Calculated properties

| Formula | Case | Functional | Average DOS within approximately ±0.2 eV of the Fermi level [states/eV per atom] |
|---|---|---|---|
| FeB-type HfSi(0 0 1) slab | 7.8 Å thick film | PW91 | 0.783 |